the gas-phase ion-pair formation e⁻ + GaCl(NMe2)2 → Ga(NMe2)2⁺ + Cl⁻ + e⁻ by PBE0-D3(BJ)//ωB97X-D3(BJ) (remark: not checked against measurements) -> thermochemical threshold energy at 0 K 7.20 eV
electron-induced heterolytic cleavage InF(NH2)2 → In(NH2)2⁺ + F⁻ in the gas phase by r²SCAN-D4//ωB97X-D3(BJ) (remark: not checked against measurements) -> thermochemical threshold energy at 0 K 8.28 eV
electron-induced loss of a singly charged iodine cation from gas-phase BH2I leaving neutral BH2 and 2 free electrons by r²SCAN-D4//ωB97X-D3(BJ) (remark: not checked against measurements) -> thermochemical threshold energy at 0 K 14.02 eV
gas-phase dissociative ionization e⁻ + BCl(OEt) → B(OEt)⁺ + Cl + 2 e⁻ by r²SCAN-D4//ωB97X-D3(BJ) (remark: not checked against measurements) -> thermochemical threshold energy at 0 K 11.99 eV
electron-induced heterolytic cleavage PtOCl2 → PtCl2⁺ + O⁻ in the gas phase by ωB97M-V//ωB97X-D3(BJ) (remark: not checked against measurements; a ground state's spin is unsure) -> thermochemical threshold energy at 0 K 11.44 eV
the gas-phase ion-pair formation e⁻ + ReF6 → ReF5⁺ + F⁻ + e⁻ by ωB97M-V//ωB97X-D3(BJ) (remark: not checked against measurements) -> thermochemical threshold energy at 0 K 10.93 eV
gas-phase dissociative electron attachment e⁻ + MgCl(OMe) → Mg(OMe)⁻ + Cl by r²SCAN-D4//ωB97X-D3(BJ) (remark: not checked against measurements) -> thermochemical threshold energy at 0 K 3.64 eV
gas-phase negative ion formation via e⁻ + RhCl2 → RhCl⁻ + Cl by PBE0-D3(BJ)//ωB97X-D3(BJ) (remark: not checked against measurements) -> thermochemical threshold energy at 0 K 1.73 eV